Sn$_{2}$S$_{2}$TeSe in P3m1, trigonal by LDA -> electronic DOS in a window of about ±0.4 eV centered on the Fermi energy 0.275 states/eV per atom
Ti$_{3}$Ni$_{3}$Al$_{2}$ in Pm, monoclinic by r2SCAN -> electronic DOS in a window of about ±0.4 eV centered on the Fermi energy 0.875 states/eV per atom
Ga3AsSb2 in P3m1, P substituting for Sb (site 2 of 2), 1 in 8 by PBEsol -> electronic DOS in a window of about ±0.4 eV centered on the Fermi energy 0.046 states/eV per atom
K2PdH4 in I4/mmm by PBEsol -> electronic DOS in a window of about ±0.4 eV centered on the Fermi energy 0.193 states/eV per atom
cesium superoxide (CsO$_{2}$) in I4/mmm, tetragonal, nitrogen atom occupying an oxygen lattice site (NO), biaxial ε$_{∥}$ = -2% on (001), doping level 1/16 by PBEsol -> electronic DOS in a window of about ±0.4 eV centered on the Fermi energy 1.265 states/eV per atom
chromium gallium carbide MAX phase by LDA -> electronic DOS in a window of about ±0.4 eV centered on the Fermi energy 0.885 states/eV per atom
Ge$_{3}$Si$_{3}$C$_{2}$ in P3m1, trigonal by LDA -> electronic DOS in a window of about ±0.4 eV centered on the Fermi energy 0.269 states/eV per atom
W$_{2}$Co$_{3}$Mo$_{3}$ in C2, monoclinic by PBEsol -> electronic DOS in a window of about ±0.4 eV centered on the Fermi energy 1.150 states/eV per atom
VTaNbC$_{3}$ in P3m1, trigonal, titanium atom occupying a niobium lattice site ($\mathrm{Ti_{Nb}}$), substituted fraction x = 1/4 by rVV10 (remark: doubtful: the cells may differ in a second way, such as a distortion that only some of them made, so their differences needn't come from the stated change) -> electronic DOS in a window of about ±0.4 eV centered on the Fermi energy 0.385 states/eV per atom
Mn$_{3}$Pd$_{3}$SiGe$_{2}$ in P$\bar{6}$2m, hexagonal by r2SCAN -> electronic DOS in a window of about ±0.4 eV centered on the Fermi energy 0.402 states/eV per atom, near-E$_{F}$ spin polarization -20.13 %, largest atomic spin magnetic moment 3.865 μ_B
SnSi$_{3}$Ge$_{4}$ in P3m1, trigonal, neutral fluorine interstitial ($\mathrm{F_{i}}$), supercell of 32 atoms by PBEsol -> electronic DOS in a window of about ±0.4 eV centered on the Fermi energy 0.091 states/eV per atom
germanium (Ge) in Ia$\bar{3}$, cubic by GFN1-xTB (tight binding) -> electronic DOS in a window of about ±0.4 eV centered on the Fermi energy 0.213 states/eV per atom